Simulation summary

zircon-type hafnium orthosilicate, silicon–aluminum defect pair (SiHf–AlSi), q = -2, point group C1 | HSE06 at r2SCAN's lattice | mean Al–O distance (defect Al to 4 O neighbours): 1.734 Å